Crystal  Space group  Theory  Lowest ω_opt(Γ) (< 0 if imaginary) [1/cm]
monoclinic Al4As3F3  Cm  PET-MAD-S 1.6 (machine-learned potential)  -31.19
Ag2CuSn  P21/m  PET-OMAD-S (machine-learned potential)  67.84
orthorhombic AlGaTaSc  Pmm2  MACE-MPA-0 (machine-learned potential)  74.11
orthorhombic SnSi2CGe2  Imm2  PET-MAD-S 1.6 (machine-learned potential)  86.02
rhombohedral Al5PAs3Sb  R3m  PET-MAD-S 1.6 (machine-learned potential)  47.68
trigonal Al2NP  P3m1  MACE-MPA-0 (machine-learned potential)  161.7
Hf5NbC6  C2/m  PBE  133.2
cubic SnAuNi2  Fm-3m  PBE  126.5
trigonal Zn2PI  P3m1  PBEsol  46.75
monoclinic BiSb5Se3Te6  Cm  PET-OMat-S+D3(BJ) (machine-learned potential)  40.54
rhombohedral ordered InTe0.5Se0.5  R3m  MACE-MPA-0+D3(BJ) (machine-learned potential)  18.21
rhombohedral Pb2CGe  R3m  PET-MAD-S 1.6 (machine-learned potential)  41.42
orthorhombic ordered HgSe0.4Te0.6  Imm2  PET-OMat-S (machine-learned potential)  21.78
monoclinic AlCuNi  Cm  PET-OMat-S (machine-learned potential)  106.8
TaW2Mo3  Cmm2  MACE-MPA-0 (machine-learned potential)  66.21
rhombohedral Al3ZnC3  R3m  PBEsol  112.9
rhombohedral Al4GaP3As2  R3m  PBEsol  55.35
trigonal GaInNAs  P3m1  PET-OMat-S (machine-learned potential)  69.99
monoclinic SnZrS4  P2/m  PET-OMat-S+D3(BJ) (machine-learned potential)  50.24
hexagonal RuMoN2  P6_3/mmc  PET-OMat-S (machine-learned potential)  72.67
rhombohedral ordered ZnSe0.8Te0.2  R3m  LDA  32.12
IrCu2Al3  Cmmm  PBEsol  44.34
tetragonal ordered Hf0.5Ti0.5C  P4/mmm  MACE-MPA-0 (machine-learned potential)  196.6
orthorhombic NiZrGe2  Pmn2_1  PET-OMat-S (machine-learned potential)  66.95